According to SevenNet-0 (machine-learned potential), Zr2MoB6 in P6/mmm, No. 191 has an average volume per atom of 9.8 Å³/atom. At the DFT (PBEsol) level, HgNi in Pm-3m, No. 221 (with the lattice vectors of AuNi) (remark: without LO-TO splitting) shows a highest phonon wavenumber at q = 0 (without LO–TO splitting) of 223 cm-1. At the HSE12s level, Zn3Al in R-3m, No. 166 shows a lowest zone-center optical phonon frequency (negative if imaginary) of 67.14 cm-1. According to hybrid DFT (HSE06), Ti5MoSb2 in P-4m2 has a calculated energy band gap of 0.00 eV. At the hybrid DFT (HSE06) level, FeIn3 in P42/mnm, No. 136 (remark: doubtful: a missing or small moment may come from starting with too little spin, or none) shows a calculated minimum direct band gap of 0.862 eV, a G_Hill of 54.63 GPa, a Hill-averaged Young's modulus of 135.8 GPa, a C11 of 159.9 GPa, a C12 of 52.84 GPa and a C13 of 62.46 GPa. According to DFT (LDA), CsRb3Sr2Ca2As4 in Fmm2 (at 0.5 GPa) has a calculated energy band gap of 0.89 eV. When MgY (Pm-3m) is measured, the shear modulus is 26.8 GPa (Voigt average from measured stiffnesses), the C11 is 53.3 GPa and the C12 is 36.4 GPa. At the DFT (PBEsol) level, B2 MgY in Pm-3m shows a DOS within ~0.2 eV of EF of 1.273 states/eV per atom, a Fermi velocity averaged over the Fermi surface of 2.983 10⁵ m/s, a G_Hill of 20.99 GPa, a Hill-averaged Young's modulus of 54.22 GPa, a C11 of 53.61 GPa and a C12 of 38.30 GPa. At the MS-PBEl level, Ta4Co3 in P6/mmm, No. 191 shows a calculated energy band gap of 0.00 eV. According to hybrid DFT (HSE06), SrAuIn2Ge in I4mm, No. 107 (under uniaxial strain of +0.5% in the [110] direction) has a DOS within ~0.2 eV of EF of 0.218 states/eV per atom, an energy relative to the unstrained structure of 0.135 meV per atom and a longitudinal stress in uniaxial tension (+) or compression (−) of 0.373 GPa. At the DFT (r2SCAN) level, Ba3RhO6 in C2/m (remark: not the ground state) shows a maximum atom-resolved spin moment of 1.431 Bohr magnetons. According to PET-OMAD-S (machine-learned potential), K2LiScI2Br4 in I4/m, No. 87 (under biaxial strain of -1.5% in the (110) plane) has an energy relative to the unstrained structure of 1.612 meV per atom and a mean in-plane stress σ∥ (positive = tensile) of -0.576 GPa. According to DFT (PBEsol), CaZrGeO5 in C2/c, No. 15 (under biaxial strain of -1.6% in the (001) plane) has an average volume per atom of 13.0 Å³/atom. According to r2SCAN+rVV10, ordered SnS0.5Te0.5 in Pmn21, No. 31 has an average volume per atom of 28.5 Å³/atom. According to OFR2, Ti2Se3 in R-3c, No. 167 has a DOS within ~0.2 eV of EF of 0.725 states/eV per atom. At the r2SCAN+D3(BJ) level, 2H-WS2 in P63/mmc, No. 194 (under biaxial strain of +1.5% in the (0001) plane, other dimensions fixed) shows an energy relative to the unstrained structure of 7.564 meV per atom and a mean in-plane stress σ∥ (positive = tensile) of 4.487 GPa. According to optB88-vdW, SrRu2O6 in P-31m has an average volume per atom of 13.9 Å³/atom. At the DFT (PBEsol) level, TiTaZn2 in P4/mmm, No. 123 shows an E_f of -0.12 eV atom⁻¹. At the DFT (PBEsol) level, Al5P2As2Sb in Imm2, No. 44 shows an E_f of -0.39 eV atom⁻¹. According to hybrid DFT (HSE06), SrCa2LaNi in P4/mmm (-1.5% biaxial strain in the (100) plane) has a lowest zone-center optical phonon frequency (negative if imaginary) of 54.21 cm-1. At the DFT (r2SCAN) level, HfTiSi2O8 in C222 (-1.5% uniaxial strain along [010]) shows a lattice parameter along the a axis of 5.191 Å, a lattice parameter b of 9.395 Å, a unit-cell parameter c of 5.197 Å, a mass density of 5.379 g/cm^3, an avg. NN distance rNN of 1.807 Å and a minimum distance from Hf to its nearest neighbors of 1.995 Å. At the DFT (PBEsol) level, LiCd2AlS4 in I-42m, No. 121 (remark: without LO-TO splitting) shows a highest phonon wavenumber at q = 0 (without LO–TO splitting) of 430 cm-1. At the r2SCAN+D3(BJ) level, Y3CuO6 in P2/m, No. 10 shows a directionally averaged hole effective mass (harmonic mean) of 1.210 m_e. According to hybrid DFT (HSE06), Sr3Sc2O5Se in P4/mmm, No. 123 (with the lattice vectors of Sr3Sc2O5Te) has a calculated energy band gap of 3.82 eV. At the rev-vdW-DF2 level, InAl2GaTeSe3 in Cm, No. 8 shows an E_f of -0.58 eV atom⁻¹. At the hybrid DFT (HSE06) level, Ca2MgY in P4mm, No. 99 shows a DOS within ~0.2 eV of EF of 1.120 states/eV per atom and a Fermi velocity averaged over the Fermi surface of 2.642 10⁵ m/s. At the DFT (r2SCAN) level, HfPdGe in P63mc, No. 186 shows a lattice parameter along the a axis of 4.269 Å, a unit-cell parameter c of 6.628 Å, a mass density of 11.35 g/cm^3 and an avg. NN distance rNN of 2.613 Å. According to r2SCAN+D3(BJ), Ti3Mg2 in R-3m, No. 166 (under biaxial strain of -2.4% in the (0001) plane) has an average volume per atom of 17.9 Å³/atom. According to hybrid DFT (HSE06), Sc2GeS in R-3m, No. 166 (remark: without LO-TO splitting) has a highest phonon wavenumber at q = 0 (without LO–TO splitting) of 276 cm-1. At the GFN1-xTB (tight binding) level, Al4As3Sb in P3m1 (remark: without LO-TO splitting) shows a highest phonon wavenumber at q = 0 (without LO–TO splitting) of 404 cm-1. At the hybrid DFT (HSE06) level, Pb3Sn3SeS5 in Cm (remark: without LO-TO splitting) shows a highest phonon wavenumber at q = 0 (without LO–TO splitting) of 240 cm-1. At the PET-MAD-S 1.6 (machine-learned potential) level, CsYW2O8 in P-3m1, No. 164 shows an average volume per atom of 21.4 Å³/atom. At the N12 level, RbK2LaBr6 in R3, No. 146 shows a calculated minimum direct band gap of 3.266 eV.